Relaxed structures from a DFT study of these cases:
- a 2-atom Bi cluster on bare wurtzite ZnO(10-10)
- a single Bi adatom on bare wurtzite ZnO(10-10)
- a 3-atom Bi cluster on bare wurtzite ZnO(10-10)
- a 4-atom Bi cluster on bare wurtzite ZnO(10-10)

They can include metastable forms and reference structures, such as a clean host or a free molecule. Learned potentials proposed many of the starting structures, and made any amorphous part.

A slab (Bi3O64Zn64, net moment 1 μB), relaxed in rev-vdW-DF2 with the first 64 atoms held:
131
Lattice="12.9027 0 0 0 10.3924 0 0 0 27.8" pbc="T T F"
O 1.607 1.972 2
O 4.833 1.972 2
O 8.059 1.972 2
O 11.284 1.972 2
O 1.607 7.168 2
O 4.833 7.168 2
O 8.059 7.168 2
O 11.284 7.168 2
Zn 1.607 0.163 2.344
Zn 4.833 0.163 2.344
Zn 8.059 0.163 2.344
Zn 11.284 0.163 2.344
Zn 1.607 5.359 2.344
Zn 4.833 5.359 2.344
Zn 8.059 5.359 2.344
Zn 11.284 5.359 2.344
Zn 3.22 2.578 2.815
Zn 6.446 2.578 2.815
Zn 9.671 2.578 2.815
Zn 12.897 2.578 2.815
Zn 3.22 7.774 2.815
Zn 6.446 7.774 2.815
Zn 9.671 7.774 2.815
Zn 12.897 7.774 2.815
O 3.22 4.541 2.964
O 6.446 4.541 2.964
O 9.671 4.541 2.964
O 12.897 4.541 2.964
O 3.22 9.737 2.964
O 6.446 9.737 2.964
O 9.671 9.737 2.964
O 12.897 9.737 2.964
O 3.22 1.941 4.765
O 6.446 1.941 4.765
O 9.671 1.941 4.765
O 12.897 1.941 4.765
O 3.22 7.137 4.765
O 6.446 7.137 4.765
O 9.671 7.137 4.765
O 12.897 7.137 4.765
Zn 3.22 5.179 4.878
Zn 6.446 5.179 4.878
Zn 9.671 5.179 4.878
Zn 12.897 5.179 4.878
Zn 3.22 10.376 4.878
Zn 6.446 10.376 4.878
Zn 9.671 10.376 4.878
Zn 12.897 10.376 4.878
Zn 1.607 2.556 5.675
Zn 4.833 2.556 5.675
Zn 8.059 2.556 5.675
Zn 11.284 2.556 5.675
Zn 1.607 7.752 5.675
Zn 4.833 7.752 5.675
Zn 8.059 7.752 5.675
Zn 11.284 7.752 5.675
O 1.607 4.53 5.758
O 4.833 4.53 5.758
O 8.059 4.53 5.758
O 11.284 4.53 5.758
O 1.607 9.726 5.758
O 4.833 9.726 5.758
O 8.059 9.726 5.758
O 11.284 9.726 5.758
O 1.602 1.95 7.593
O 4.832 1.935 7.594
O 8.077 1.939 7.597
O 11.273 1.935 7.581
O 1.617 7.129 7.572
O 8.076 7.147 7.612
O 11.274 7.127 7.567
O 4.817 7.154 7.614
Zn 1.626 10.364 7.633
Zn 11.259 10.35 7.636
Zn 1.608 5.147 7.667
Zn 11.28 5.147 7.664
Zn 4.835 5.163 7.67
Zn 8.062 5.156 7.673
Zn 4.845 10.338 7.668
Zn 8.048 10.344 7.665
Zn 3.217 2.587 8.509
Zn 6.457 2.565 8.513
Zn 12.868 2.578 8.528
Zn 12.893 7.72 8.515
Zn 6.451 7.772 8.52
O 12.9 9.713 8.526
Zn 9.695 2.593 8.553
O 6.445 4.543 8.622
O 12.896 4.54 8.601
O 3.224 4.558 8.632
O 9.671 4.565 8.636
Zn 3.18 7.747 8.57
Zn 9.713 7.715 8.589
O 3.214 9.735 8.615
O 9.671 9.705 8.596
O 6.446 9.75 8.655
O 12.891 1.904 10.425
O 12.871 7.137 10.377
Zn 0.003 10.335 10.362
O 3.208 1.935 10.456
O 6.448 1.935 10.461
O 9.694 1.929 10.455
O 9.762 7.145 10.542
O 3.144 7.187 10.523
O 6.449 7.155 10.469
Zn 3.268 10.351 10.512
Zn 9.601 10.357 10.469
Zn 9.723 5.134 10.627
Zn 3.205 5.192 10.597
Zn 6.455 5.17 10.588
Zn 12.851 5.153 10.562
Zn 6.448 10.349 10.643
Zn 1.57 2.765 11.091
Zn 4.83 2.771 11.097
Zn 8.085 2.756 11.106
Zn 4.813 7.925 11.137
Zn 8.103 7.903 11.142
O 1.587 4.583 11.449
O 4.827 4.593 11.447
O 1.588 9.748 11.407
O 11.295 9.753 11.36
Zn 11.306 2.565 11.5
O 11.306 4.455 11.462
O 8.066 4.581 11.457
Zn 1.496 7.673 11.501
Zn 11.37 7.734 11.549
O 8.083 9.744 11.486
O 4.809 9.761 11.5
Bi 11.324 0.242 13.388
Bi 1.416 10.124 13.582
Bi 12.865 7.533 13.944

A slab (Bi3O64Zn64, net moment 1 μB), relaxed in PBEsol with the first 64 atoms held:
131
Lattice="12.9027 0 0 0 10.3924 0 0 0 27.8" pbc="T T F"
O 1.607 1.972 2
O 4.833 1.972 2
O 8.059 1.972 2
O 11.284 1.972 2
O 1.607 7.168 2
O 4.833 7.168 2
O 8.059 7.168 2
O 11.284 7.168 2
Zn 1.607 0.163 2.344
Zn 4.833 0.163 2.344
Zn 8.059 0.163 2.344
Zn 11.284 0.163 2.344
Zn 1.607 5.359 2.344
Zn 4.833 5.359 2.344
Zn 8.059 5.359 2.344
Zn 11.284 5.359 2.344
Zn 3.22 2.578 2.815
Zn 6.446 2.578 2.815
Zn 9.671 2.578 2.815
Zn 12.897 2.578 2.815
Zn 3.22 7.774 2.815
Zn 6.446 7.774 2.815
Zn 9.671 7.774 2.815
Zn 12.897 7.774 2.815
O 3.22 4.541 2.964
O 6.446 4.541 2.964
O 9.671 4.541 2.964
O 12.897 4.541 2.964
O 3.22 9.737 2.964
O 6.446 9.737 2.964
O 9.671 9.737 2.964
O 12.897 9.737 2.964
O 3.22 1.941 4.765
O 6.446 1.941 4.765
O 9.671 1.941 4.765
O 12.897 1.941 4.765
O 3.22 7.137 4.765
O 6.446 7.137 4.765
O 9.671 7.137 4.765
O 12.897 7.137 4.765
Zn 3.22 5.179 4.878
Zn 6.446 5.179 4.878
Zn 9.671 5.179 4.878
Zn 12.897 5.179 4.878
Zn 3.22 10.376 4.878
Zn 6.446 10.376 4.878
Zn 9.671 10.376 4.878
Zn 12.897 10.376 4.878
Zn 1.607 2.556 5.675
Zn 4.833 2.556 5.675
Zn 8.059 2.556 5.675
Zn 11.284 2.556 5.675
Zn 1.607 7.752 5.675
Zn 4.833 7.752 5.675
Zn 8.059 7.752 5.675
Zn 11.284 7.752 5.675
O 1.607 4.53 5.758
O 4.833 4.53 5.758
O 8.059 4.53 5.758
O 11.284 4.53 5.758
O 1.607 9.726 5.758
O 4.833 9.726 5.758
O 8.059 9.726 5.758
O 11.284 9.726 5.758
O 11.284 1.925 7.543
O 1.597 1.94 7.568
O 4.833 1.938 7.573
O 8.068 1.94 7.567
Zn 1.615 5.155 7.638
Zn 8.051 5.155 7.638
Zn 11.284 5.17 7.619
O 1.598 7.13 7.567
O 4.833 7.124 7.567
O 8.068 7.129 7.567
O 11.284 7.137 7.56
Zn 11.284 10.348 7.642
Zn 1.605 10.357 7.647
Zn 4.833 10.351 7.649
Zn 8.061 10.357 7.647
Zn 4.833 5.146 7.655
Zn 3.21 2.576 8.459
Zn 6.456 2.576 8.46
Zn 9.7 2.555 8.479
Zn 12.868 2.554 8.48
O 9.683 4.53 8.537
O 12.885 4.529 8.537
Zn 3.216 7.773 8.45
Zn 6.45 7.773 8.451
Zn 9.683 7.79 8.463
Zn 12.885 7.791 8.463
O 3.214 4.54 8.577
O 6.451 4.54 8.577
O 3.217 9.735 8.565
O 6.448 9.734 8.565
O 9.674 9.745 8.57
O 12.895 9.746 8.571
O 3.209 1.941 10.384
O 6.457 1.941 10.384
O 9.72 1.966 10.365
O 12.848 1.967 10.367
Zn 0.04 5.141 10.409
Zn 9.626 5.141 10.41
O 3.209 7.128 10.373
O 6.457 7.128 10.374
O 9.683 7.108 10.354
O 12.885 7.108 10.353
Zn 3.208 5.162 10.537
Zn 6.458 5.162 10.537
Zn 3.211 10.365 10.521
Zn 6.455 10.364 10.521
Zn 9.7 10.387 10.516
Zn 12.869 10.387 10.517
Zn 1.572 2.736 10.993
Zn 8.095 2.734 10.994
Zn 4.833 2.765 10.967
Zn 1.585 7.968 10.955
Zn 4.833 7.959 10.954
Zn 8.082 7.968 10.956
Zn 11.284 7.865 11.179
O 4.833 4.571 11.348
O 1.587 9.77 11.338
O 4.833 9.764 11.332
O 8.079 9.771 11.339
O 11.285 4.542 11.375
O 1.583 4.555 11.36
O 8.083 4.554 11.36
O 11.284 9.712 11.369
Zn 11.284 2.526 11.485
Bi 11.287 5.706 13.222
Bi 11.262 1.359 13.86
Bi 11.261 3.791 15.34

A slab (Bi3O64Zn64, net moment 1 μB), relaxed in rev-vdW-DF2 with the first 64 atoms held:
131
Lattice="12.9027 0 0 0 10.3924 0 0 0 27.8" pbc="T T F"
O 1.607 1.972 2
O 4.833 1.972 2
O 8.059 1.972 2
O 11.284 1.972 2
O 1.607 7.168 2
O 4.833 7.168 2
O 8.059 7.168 2
O 11.284 7.168 2
Zn 1.607 0.163 2.344
Zn 4.833 0.163 2.344
Zn 8.059 0.163 2.344
Zn 11.284 0.163 2.344
Zn 1.607 5.359 2.344
Zn 4.833 5.359 2.344
Zn 8.059 5.359 2.344
Zn 11.284 5.359 2.344
Zn 3.22 2.578 2.815
Zn 6.446 2.578 2.815
Zn 9.671 2.578 2.815
Zn 12.897 2.578 2.815
Zn 3.22 7.774 2.815
Zn 6.446 7.774 2.815
Zn 9.671 7.774 2.815
Zn 12.897 7.774 2.815
O 3.22 4.541 2.964
O 6.446 4.541 2.964
O 9.671 4.541 2.964
O 12.897 4.541 2.964
O 3.22 9.737 2.964
O 6.446 9.737 2.964
O 9.671 9.737 2.964
O 12.897 9.737 2.964
O 3.22 1.941 4.765
O 6.446 1.941 4.765
O 9.671 1.941 4.765
O 12.897 1.941 4.765
O 3.22 7.137 4.765
O 6.446 7.137 4.765
O 9.671 7.137 4.765
O 12.897 7.137 4.765
Zn 3.22 5.179 4.878
Zn 6.446 5.179 4.878
Zn 9.671 5.179 4.878
Zn 12.897 5.179 4.878
Zn 3.22 10.376 4.878
Zn 6.446 10.376 4.878
Zn 9.671 10.376 4.878
Zn 12.897 10.376 4.878
Zn 1.607 2.556 5.675
Zn 4.833 2.556 5.675
Zn 8.059 2.556 5.675
Zn 11.284 2.556 5.675
Zn 1.607 7.752 5.675
Zn 4.833 7.752 5.675
Zn 8.059 7.752 5.675
Zn 11.284 7.752 5.675
O 1.607 4.53 5.758
O 4.833 4.53 5.758
O 8.059 4.53 5.758
O 11.284 4.53 5.758
O 1.607 9.726 5.758
O 4.833 9.726 5.758
O 8.059 9.726 5.758
O 11.284 9.726 5.758
O 1.598 1.942 7.59
O 4.833 1.94 7.596
O 8.067 1.942 7.589
O 11.284 1.926 7.563
Zn 11.284 5.16 7.643
O 1.599 7.131 7.588
O 4.833 7.126 7.59
O 8.066 7.13 7.588
O 11.284 7.137 7.58
Zn 1.616 5.145 7.662
Zn 4.833 5.137 7.682
Zn 8.049 5.145 7.662
Zn 1.607 10.348 7.67
Zn 4.833 10.343 7.675
Zn 8.058 10.348 7.67
Zn 11.284 10.338 7.665
Zn 9.7 2.54 8.537
Zn 12.868 2.539 8.538
Zn 3.21 2.564 8.52
Zn 6.456 2.564 8.52
Zn 3.216 7.761 8.51
Zn 6.45 7.76 8.511
Zn 9.682 7.774 8.52
Zn 12.886 7.775 8.52
O 3.214 4.541 8.639
O 6.451 4.541 8.639
O 9.683 4.528 8.592
O 12.886 4.527 8.592
O 3.218 9.735 8.626
O 6.448 9.735 8.626
O 9.672 9.743 8.623
O 12.896 9.744 8.624
O 9.723 1.967 10.441
O 12.845 1.967 10.444
O 3.208 7.126 10.45
O 9.686 7.101 10.427
O 12.882 7.102 10.427
O 3.208 1.94 10.461
O 6.459 1.94 10.461
Zn 0.035 5.123 10.481
Zn 9.631 5.123 10.483
O 6.458 7.126 10.45
Zn 3.206 5.149 10.619
Zn 6.46 5.149 10.62
Zn 3.21 10.352 10.601
Zn 6.456 10.352 10.601
Zn 9.698 10.375 10.582
Zn 12.871 10.376 10.584
Zn 1.568 2.713 11.139
Zn 4.833 2.739 11.119
Zn 8.099 2.712 11.139
Zn 1.58 7.942 11.102
Zn 4.833 7.934 11.105
Zn 8.086 7.943 11.102
Zn 11.284 7.849 11.303
O 11.285 4.542 11.499
O 1.575 4.553 11.478
O 4.833 4.565 11.468
O 8.09 4.551 11.478
O 11.284 9.709 11.469
O 1.584 9.764 11.456
O 4.833 9.758 11.452
O 8.082 9.765 11.456
Zn 11.284 2.507 11.607
Bi 11.287 5.703 13.366
Bi 11.261 1.298 13.984
Bi 11.259 3.751 15.491

A slab (Bi4O64Zn64), relaxed in r2SCAN+rVV10 with the first 64 atoms held:
132
Lattice="12.9027 0 0 0 10.3924 0 0 0 27.8" pbc="T T F"
O 1.607 1.972 2
O 4.833 1.972 2
O 8.059 1.972 2
O 11.284 1.972 2
O 1.607 7.168 2
O 4.833 7.168 2
O 8.059 7.168 2
O 11.284 7.168 2
Zn 1.607 0.163 2.344
Zn 4.833 0.163 2.344
Zn 8.059 0.163 2.344
Zn 11.284 0.163 2.344
Zn 1.607 5.359 2.344
Zn 4.833 5.359 2.344
Zn 8.059 5.359 2.344
Zn 11.284 5.359 2.344
Zn 3.22 2.578 2.815
Zn 6.446 2.578 2.815
Zn 9.671 2.578 2.815
Zn 12.897 2.578 2.815
Zn 3.22 7.774 2.815
Zn 6.446 7.774 2.815
Zn 9.671 7.774 2.815
Zn 12.897 7.774 2.815
O 3.22 4.541 2.964
O 6.446 4.541 2.964
O 9.671 4.541 2.964
O 12.897 4.541 2.964
O 3.22 9.737 2.964
O 6.446 9.737 2.964
O 9.671 9.737 2.964
O 12.897 9.737 2.964
O 3.22 1.941 4.765
O 6.446 1.941 4.765
O 9.671 1.941 4.765
O 12.897 1.941 4.765
O 3.22 7.137 4.765
O 6.446 7.137 4.765
O 9.671 7.137 4.765
O 12.897 7.137 4.765
Zn 3.22 5.179 4.878
Zn 6.446 5.179 4.878
Zn 9.671 5.179 4.878
Zn 12.897 5.179 4.878
Zn 3.22 10.376 4.878
Zn 6.446 10.376 4.878
Zn 9.671 10.376 4.878
Zn 12.897 10.376 4.878
Zn 1.607 2.556 5.675
Zn 4.833 2.556 5.675
Zn 8.059 2.556 5.675
Zn 11.284 2.556 5.675
Zn 1.607 7.752 5.675
Zn 4.833 7.752 5.675
Zn 8.059 7.752 5.675
Zn 11.284 7.752 5.675
O 1.607 4.53 5.758
O 4.833 4.53 5.758
O 8.059 4.53 5.758
O 11.284 4.53 5.758
O 1.607 9.726 5.758
O 4.833 9.726 5.758
O 8.059 9.726 5.758
O 11.284 9.726 5.758
O 1.591 1.934 7.551
O 4.823 1.949 7.574
O 8.068 1.949 7.575
O 11.3 1.933 7.551
Zn 1.621 5.17 7.605
Zn 4.849 5.151 7.636
Zn 8.042 5.151 7.636
Zn 11.27 5.17 7.605
O 1.601 7.14 7.567
O 4.83 7.128 7.566
O 8.061 7.127 7.566
O 11.291 7.14 7.567
Zn 1.604 10.36 7.641
Zn 4.832 10.365 7.643
Zn 8.06 10.365 7.643
Zn 11.287 10.359 7.641
Zn 3.216 7.793 8.446
Zn 6.446 7.776 8.449
Zn 9.676 7.792 8.446
Zn 12.897 2.531 8.526
Zn 3.179 2.555 8.481
Zn 6.446 2.576 8.462
Zn 9.712 2.557 8.481
O 3.217 4.532 8.52
O 9.674 4.532 8.521
O 12.897 4.512 8.454
Zn 12.898 7.807 8.46
O 6.446 4.542 8.583
O 3.22 9.745 8.555
O 6.446 9.737 8.552
O 9.672 9.744 8.555
O 12.897 9.754 8.567
Zn 12.896 5.128 10.273
O 3.162 1.97 10.372
O 6.445 1.955 10.389
O 9.73 1.971 10.372
O 12.898 2.005 10.405
Zn 3.273 5.149 10.393
Zn 9.617 5.148 10.395
O 3.214 7.117 10.352
O 6.447 7.122 10.371
O 9.677 7.116 10.352
O 12.897 7.098 10.356
Zn 3.199 -0.001 10.505
Zn 9.693 0 10.504
Zn 12.897 0.027 10.515
Zn 6.446 5.151 10.544
Zn 6.445 10.375 10.499
Zn 4.795 2.721 11.003
Zn 8.096 2.718 11.003
Zn 1.601 7.913 11.049
Zn 11.29 7.913 11.045
Zn 4.825 7.955 10.964
Zn 8.068 7.959 10.964
O 1.586 4.581 11.248
O 11.305 4.58 11.248
O 4.81 4.549 11.346
O 8.081 4.546 11.346
O 1.597 9.735 11.314
O 11.295 9.735 11.314
O 4.823 9.765 11.301
O 8.068 9.768 11.301
Zn 1.589 2.497 11.475
Zn 11.304 2.496 11.476
Bi 1.545 5.306 13.31
Bi 11.345 5.301 13.312
Bi 1.533 2.437 14.176
Bi 11.363 2.433 14.177

A slab (Bi4O64Zn64), relaxed in r2SCAN+rVV10 with the first 64 atoms held:
132
Lattice="12.9027 0 0 0 10.3924 0 0 0 27.8" pbc="T T F"
O 1.607 1.972 2
O 4.833 1.972 2
O 8.059 1.972 2
O 11.284 1.972 2
O 1.607 7.168 2
O 4.833 7.168 2
O 8.059 7.168 2
O 11.284 7.168 2
Zn 1.607 0.163 2.344
Zn 4.833 0.163 2.344
Zn 8.059 0.163 2.344
Zn 11.284 0.163 2.344
Zn 1.607 5.359 2.344
Zn 4.833 5.359 2.344
Zn 8.059 5.359 2.344
Zn 11.284 5.359 2.344
Zn 3.22 2.578 2.815
Zn 6.446 2.578 2.815
Zn 9.671 2.578 2.815
Zn 12.897 2.578 2.815
Zn 3.22 7.774 2.815
Zn 6.446 7.774 2.815
Zn 9.671 7.774 2.815
Zn 12.897 7.774 2.815
O 3.22 4.541 2.964
O 6.446 4.541 2.964
O 9.671 4.541 2.964
O 12.897 4.541 2.964
O 3.22 9.737 2.964
O 6.446 9.737 2.964
O 9.671 9.737 2.964
O 12.897 9.737 2.964
O 3.22 1.941 4.765
O 6.446 1.941 4.765
O 9.671 1.941 4.765
O 12.897 1.941 4.765
O 3.22 7.137 4.765
O 6.446 7.137 4.765
O 9.671 7.137 4.765
O 12.897 7.137 4.765
Zn 3.22 5.179 4.878
Zn 6.446 5.179 4.878
Zn 9.671 5.179 4.878
Zn 12.897 5.179 4.878
Zn 3.22 10.376 4.878
Zn 6.446 10.376 4.878
Zn 9.671 10.376 4.878
Zn 12.897 10.376 4.878
Zn 1.607 2.556 5.675
Zn 4.833 2.556 5.675
Zn 8.059 2.556 5.675
Zn 11.284 2.556 5.675
Zn 1.607 7.752 5.675
Zn 4.833 7.752 5.675
Zn 8.059 7.752 5.675
Zn 11.284 7.752 5.675
O 1.607 4.53 5.758
O 4.833 4.53 5.758
O 8.059 4.53 5.758
O 11.284 4.53 5.758
O 1.607 9.726 5.758
O 4.833 9.726 5.758
O 8.059 9.726 5.758
O 11.284 9.726 5.758
O 1.621 7.124 7.534
O 11.27 7.124 7.534
O 1.618 1.935 7.551
O 4.824 1.926 7.568
O 8.067 1.926 7.568
O 11.274 1.935 7.551
Zn 1.615 5.157 7.634
Zn 4.832 5.171 7.643
Zn 8.06 5.171 7.643
Zn 11.277 5.158 7.634
O 4.813 7.152 7.591
O 8.079 7.152 7.591
Zn 4.835 10.34 7.646
Zn 8.057 10.34 7.646
Zn 1.623 10.364 7.612
Zn 11.269 10.365 7.611
Zn 6.446 2.574 8.44
Zn 12.897 2.581 8.432
Zn 12.897 7.743 8.427
Zn 3.209 2.598 8.458
Zn 9.682 2.598 8.457
O 6.446 4.538 8.549
O 12.897 4.529 8.509
Zn 3.171 7.737 8.526
Zn 9.721 7.738 8.527
Zn 6.446 7.775 8.462
O 12.897 9.724 8.489
O 3.224 4.554 8.564
O 9.668 4.554 8.565
O 3.204 9.716 8.559
O 6.446 9.741 8.585
O 9.688 9.717 8.559
O 12.897 1.841 10.272
O 12.897 7.201 10.257
Zn 12.896 10.26 10.335
O 3.198 1.905 10.354
O 6.445 1.932 10.369
O 9.693 1.905 10.353
Zn 12.898 5.231 10.411
O 6.446 7.151 10.394
Zn 3.245 10.328 10.43
Zn 9.646 10.328 10.431
Zn 3.18 5.194 10.518
Zn 6.446 5.172 10.495
Zn 9.712 5.196 10.518
O 3.127 7.185 10.452
O 9.765 7.186 10.452
Zn 6.445 10.354 10.543
Zn 4.808 2.76 10.94
Zn 8.082 2.759 10.94
Zn 4.798 7.916 11.008
Zn 8.094 7.917 11.009
Zn 1.553 2.675 11.09
Zn 11.337 2.678 11.083
O 1.564 4.512 11.263
O 11.328 4.515 11.265
O 4.817 4.57 11.291
O 8.075 4.569 11.291
O 1.582 9.744 11.435
O 4.809 9.746 11.353
O 8.082 9.746 11.353
O 11.309 9.743 11.435
Zn 1.503 7.672 11.505
Zn 11.389 7.671 11.507
Bi 1.549 0.579 13.237
Bi 11.343 0.579 13.237
Bi 12.898 6.758 13.571
Bi 12.895 9.242 15.118

A slab (Bi4O64Zn64), relaxed in r2SCAN+rVV10 with the first 64 atoms held:
132
Lattice="12.9027 0 0 0 10.3924 0 0 0 27.8" pbc="T T F"
O 1.607 1.972 2
O 4.833 1.972 2
O 8.059 1.972 2
O 11.284 1.972 2
O 1.607 7.168 2
O 4.833 7.168 2
O 8.059 7.168 2
O 11.284 7.168 2
Zn 1.607 0.163 2.344
Zn 4.833 0.163 2.344
Zn 8.059 0.163 2.344
Zn 11.284 0.163 2.344
Zn 1.607 5.359 2.344
Zn 4.833 5.359 2.344
Zn 8.059 5.359 2.344
Zn 11.284 5.359 2.344
Zn 3.22 2.578 2.815
Zn 6.446 2.578 2.815
Zn 9.671 2.578 2.815
Zn 12.897 2.578 2.815
Zn 3.22 7.774 2.815
Zn 6.446 7.774 2.815
Zn 9.671 7.774 2.815
Zn 12.897 7.774 2.815
O 3.22 4.541 2.964
O 6.446 4.541 2.964
O 9.671 4.541 2.964
O 12.897 4.541 2.964
O 3.22 9.737 2.964
O 6.446 9.737 2.964
O 9.671 9.737 2.964
O 12.897 9.737 2.964
O 3.22 1.941 4.765
O 6.446 1.941 4.765
O 9.671 1.941 4.765
O 12.897 1.941 4.765
O 3.22 7.137 4.765
O 6.446 7.137 4.765
O 9.671 7.137 4.765
O 12.897 7.137 4.765
Zn 3.22 5.179 4.878
Zn 6.446 5.179 4.878
Zn 9.671 5.179 4.878
Zn 12.897 5.179 4.878
Zn 3.22 10.376 4.878
Zn 6.446 10.376 4.878
Zn 9.671 10.376 4.878
Zn 12.897 10.376 4.878
Zn 1.607 2.556 5.675
Zn 4.833 2.556 5.675
Zn 8.059 2.556 5.675
Zn 11.284 2.556 5.675
Zn 1.607 7.752 5.675
Zn 4.833 7.752 5.675
Zn 8.059 7.752 5.675
Zn 11.284 7.752 5.675
O 1.607 4.53 5.758
O 4.833 4.53 5.758
O 8.059 4.53 5.758
O 11.284 4.53 5.758
O 1.607 9.726 5.758
O 4.833 9.726 5.758
O 8.059 9.726 5.758
O 11.284 9.726 5.758
O 1.592 1.932 7.548
O 4.848 1.932 7.548
O 1.585 7.127 7.536
O 4.854 7.127 7.536
O 8.038 1.94 7.586
O 11.304 1.94 7.585
Zn 1.593 5.157 7.631
Zn 4.847 5.157 7.631
Zn 8.06 5.164 7.64
Zn 11.283 5.164 7.64
O 8.045 7.148 7.584
O 11.298 7.148 7.584
Zn 1.596 10.366 7.614
Zn 4.844 10.366 7.614
Zn 8.066 10.357 7.64
Zn 11.277 10.357 7.64
Zn 3.22 2.584 8.434
Zn 9.671 2.576 8.45
Zn 3.22 7.749 8.401
Zn 9.671 7.785 8.448
Zn 0.03 2.59 8.503
Zn 6.41 2.59 8.504
O 3.22 4.532 8.481
Zn 0.029 7.752 8.505
Zn 6.411 7.752 8.505
O 3.22 9.716 8.495
O 6.454 4.548 8.556
O 9.671 4.54 8.552
O 12.888 4.548 8.556
O 0 9.727 8.555
O 6.44 9.727 8.555
O 9.671 9.75 8.593
O 3.22 7.109 10.217
O 3.22 1.891 10.252
Zn 3.22 10.358 10.331
O 0.055 1.944 10.424
O 6.385 1.944 10.424
O 9.671 1.936 10.384
Zn 3.22 5.123 10.402
O 0.056 7.155 10.424
O 6.383 7.154 10.424
O 9.671 7.16 10.379
Zn 6.483 10.381 10.417
Zn 12.859 10.381 10.417
Zn 0.019 5.152 10.502
Zn 6.421 5.152 10.502
Zn 9.671 5.178 10.493
Zn 9.671 10.36 10.556
Zn 8.031 2.76 10.964
Zn 11.311 2.76 10.964
Zn 8.028 7.93 10.985
Zn 11.314 7.93 10.985
Zn 1.703 2.648 11.296
Zn 4.737 2.648 11.297
O 1.63 4.535 11.279
O 4.81 4.535 11.279
O 8.056 4.573 11.308
O 11.286 4.574 11.308
Zn 1.713 7.632 11.332
Zn 4.727 7.632 11.332
O 1.616 9.703 11.312
O 4.824 9.703 11.312
O 8.026 9.752 11.366
O 11.317 9.752 11.366
Bi 1.603 10 13.465
Bi 4.837 10.001 13.466
Bi 3.219 2.172 13.684
Bi 3.22 7.343 13.704

A slab (Bi4O64Zn64), relaxed in r2SCAN+rVV10 with the first 64 atoms held:
132
Lattice="12.9027 0 0 0 10.3924 0 0 0 27.8" pbc="T T F"
O 1.607 1.972 2
O 4.833 1.972 2
O 8.059 1.972 2
O 11.284 1.972 2
O 1.607 7.168 2
O 4.833 7.168 2
O 8.059 7.168 2
O 11.284 7.168 2
Zn 1.607 0.163 2.344
Zn 4.833 0.163 2.344
Zn 8.059 0.163 2.344
Zn 11.284 0.163 2.344
Zn 1.607 5.359 2.344
Zn 4.833 5.359 2.344
Zn 8.059 5.359 2.344
Zn 11.284 5.359 2.344
Zn 3.22 2.578 2.815
Zn 6.446 2.578 2.815
Zn 9.671 2.578 2.815
Zn 12.897 2.578 2.815
Zn 3.22 7.774 2.815
Zn 6.446 7.774 2.815
Zn 9.671 7.774 2.815
Zn 12.897 7.774 2.815
O 3.22 4.541 2.964
O 6.446 4.541 2.964
O 9.671 4.541 2.964
O 12.897 4.541 2.964
O 3.22 9.737 2.964
O 6.446 9.737 2.964
O 9.671 9.737 2.964
O 12.897 9.737 2.964
O 3.22 1.941 4.765
O 6.446 1.941 4.765
O 9.671 1.941 4.765
O 12.897 1.941 4.765
O 3.22 7.137 4.765
O 6.446 7.137 4.765
O 9.671 7.137 4.765
O 12.897 7.137 4.765
Zn 3.22 5.179 4.878
Zn 6.446 5.179 4.878
Zn 9.671 5.179 4.878
Zn 12.897 5.179 4.878
Zn 3.22 10.376 4.878
Zn 6.446 10.376 4.878
Zn 9.671 10.376 4.878
Zn 12.897 10.376 4.878
Zn 1.607 2.556 5.675
Zn 4.833 2.556 5.675
Zn 8.059 2.556 5.675
Zn 11.284 2.556 5.675
Zn 1.607 7.752 5.675
Zn 4.833 7.752 5.675
Zn 8.059 7.752 5.675
Zn 11.284 7.752 5.675
O 1.607 4.53 5.758
O 4.833 4.53 5.758
O 8.059 4.53 5.758
O 11.284 4.53 5.758
O 1.607 9.726 5.758
O 4.833 9.726 5.758
O 8.059 9.726 5.758
O 11.284 9.726 5.758
O 1.615 1.934 7.556
O 4.841 1.931 7.556
O 8.051 1.931 7.556
O 11.275 1.934 7.556
Zn 1.605 5.168 7.632
Zn 4.836 5.169 7.639
Zn 8.056 5.169 7.639
Zn 11.286 5.168 7.633
O 1.597 7.131 7.559
O 4.815 7.14 7.576
O 8.076 7.14 7.576
O 11.294 7.131 7.559
Zn 1.619 10.347 7.632
Zn 4.839 10.344 7.641
Zn 8.053 10.344 7.641
Zn 11.271 10.347 7.632
Zn 3.23 2.578 8.43
Zn 6.446 2.586 8.442
Zn 9.661 2.578 8.431
Zn 12.897 2.57 8.417
Zn 6.446 7.775 8.444
O 3.218 4.538 8.548
O 9.674 4.539 8.549
O 12.897 4.529 8.549
Zn 3.183 7.776 8.486
Zn 9.708 7.776 8.487
Zn 12.897 7.777 8.5
O 3.226 9.735 8.543
O 9.665 9.736 8.544
O 12.897 9.739 8.501
O 6.446 4.546 8.564
O 6.446 9.734 8.56
O 3.238 1.927 10.341
O 9.653 1.928 10.341
O 12.896 1.907 10.325
O 6.446 1.947 10.359
Zn 12.896 5.208 10.446
O 6.446 7.141 10.366
O 3.175 7.154 10.395
O 9.717 7.154 10.396
O 12.897 7.16 10.363
Zn 12.896 10.303 10.42
Zn 3.222 5.192 10.462
Zn 6.446 5.18 10.518
Zn 9.669 5.192 10.464
Zn 3.215 10.338 10.485
Zn 9.675 10.338 10.486
Zn 6.445 10.367 10.508
Zn 1.606 2.702 10.926
Zn 11.284 2.705 10.927
Zn 4.832 2.767 10.967
Zn 8.059 2.767 10.968
Zn 4.815 7.947 10.972
Zn 8.077 7.947 10.972
O 1.605 4.522 11.303
O 11.287 4.524 11.306
O 4.817 4.577 11.33
O 8.074 4.577 11.33
Zn 1.583 7.861 11.327
Zn 11.31 7.863 11.327
O 1.598 9.759 11.285
O 4.832 9.759 11.321
O 8.058 9.759 11.322
O 11.291 9.76 11.286
Bi 1.481 5.985 13.617
Bi 11.418 5.993 13.621
Bi 0.006 8.719 13.771
Bi 0.004 6.978 16.111
